Simulation summary

AgCd2GaSe2S2 (Cm) | r2SCAN+rVV10 | stiffness coefficient c44 16.5 GPa | stiffness coefficient c55 17.7 GPa | stiffness coefficient c66 11.7 GPa | stiffness coefficient c15 9.8 GPa | stiffness coefficient c25 -2.8 GPa | stiffness coefficient c35 -1.9 GPa
AgCo2La4 (Cmcm) | r2SCAN | stiffness coefficient c44 10.2 GPa | stiffness coefficient c55 18.8 GPa | stiffness coefficient c66 13.3 GPa
Al6Pd5Ir (Immm) | r2SCAN | stiffness coefficient c44 96.7 GPa | stiffness coefficient c55 14.0 GPa | stiffness coefficient c66 95.3 GPa
MnAlCr2Se6 (R3) | r2SCAN | stiffness coefficient c15 -8.7 GPa
C6H5K2NaO7 (P-1) | r2SCAN+rVV10 | stiffness coefficient c24 8.1 GPa | stiffness coefficient c25 0.2 GPa | stiffness coefficient c26 8.6 GPa | stiffness coefficient c34 3.0 GPa | stiffness coefficient c35 2.0 GPa | stiffness coefficient c36 2.1 GPa
GaAuV6 (Pm-3) | r2SCAN | stiffness coefficient c11 284 GPa | stiffness coefficient c12 79.3 GPa | stiffness coefficient c44 67.0 GPa
LaMg5Ge2 (Immm) | r2SCAN | stiffness coefficient c44 36.7 GPa | stiffness coefficient c55 55.3 GPa | stiffness coefficient c66 19.4 GPa
CoWB (Pnma) | r2SCAN | stiffness coefficient c11 604 GPa | stiffness coefficient c12 271 GPa | stiffness coefficient c13 188 GPa | stiffness coefficient c22 557 GPa | stiffness coefficient c23 240 GPa | stiffness coefficient c33 654 GPa
V2Ta2BaO11 (R-3m) | r2SCAN | stiffness coefficient c11 185 GPa | stiffness coefficient c12 83.9 GPa | stiffness coefficient c13 55.7 GPa | stiffness coefficient c33 121 GPa | stiffness coefficient c44 40.1 GPa | stiffness coefficient c14 12.1 GPa
AgCuCa3 (P2_1/m) | r2SCAN | stiffness coefficient c46 2.3 GPa
CuGeSe3 (C2/m) | r2SCAN+rVV10 | stiffness coefficient c11 55.3 GPa | stiffness coefficient c12 15.2 GPa | stiffness coefficient c13 13.9 GPa | stiffness coefficient c22 134 GPa | stiffness coefficient c23 27.0 GPa | stiffness coefficient c33 44.8 GPa
CsSbBrF3 (P-1) | r2SCAN | stiffness coefficient c44 6.0 GPa | stiffness coefficient c55 8.0 GPa | stiffness coefficient c66 8.1 GPa | stiffness coefficient c14 1.0 GPa | stiffness coefficient c15 -2.8 GPa | stiffness coefficient c16 -0.1 GPa